When a (100)-cut slab of Co<sub>3</sub>Pt<sub>4</sub>Ni<sub>2</sub> (thickness: approx. 8 Å, indexing: ordered cell, substitution: Pd for outermost Pt) is calculated with HSE06 hybrid DFT, the density of states within about 0.2 eV of the Fermi energy is 0.305 states/eV per atom, the spin polarization ratio near the Fermi energy is -14.70 % and the maximum site-projected spin moment is 2.548 μB.
We ran HSE06 hybrid DFT on η-AuSn4 in Ccce and found that its density of states within about 0.2 eV of the Fermi energy is 0.377 states/eV per atom.
We ran optB88-vdW on the (001) surface of Y<sub>2</sub>Ge<sub>3</sub> in Immm (film thickness 12.5 Å) and found that its density of states within about 0.2 eV of the Fermi energy is 0.563 states/eV per atom.
We ran r2SCAN meta-GGA on the (10-10) surface of Sc<sub>3</sub>Ru<sub>2</sub>PdIn<sub>3</sub> in P-62m (film thickness 6.6 Å) and found that its density of states within about 0.2 eV of the Fermi energy is 0.734 states/eV per atom.
When the (001) surface of Sc<sub>3</sub>As<sub>2</sub>Se in Immm (film thickness 11.5 Å) is calculated with HSE06 hybrid DFT, the density of states within about 0.2 eV of the Fermi energy is 0.391 states/eV per atom.
When RhAuCuZn in F-43m is calculated with DFT (PBEsol), the density of states within about 0.2 eV of the Fermi energy is 0.215 states/eV per atom, the average electron speed at the Fermi level is 8.133 10⁵ m/s, the isotropic shear modulus μ (Hill approximation) is 56.08 GPa, the VRH Young's modulus is 153.1 GPa, the C11 is 216.8 GPa and the C12 is 173.9 GPa.
When the (110) surface of NbRhAu in I4mm (film thickness 4.7 Å) is calculated with HISS, the density of states within about 0.2 eV of the Fermi energy is 0.508 states/eV per atom.
We ran WC on Mn<sub>5</sub>Si in P4/mmm and found that its density of states within about 0.2 eV of the Fermi energy is 1.081 states/eV per atom, its spin polarization ratio near the Fermi energy is 44.98 % and its maximum site-projected spin moment is 1.060 μB.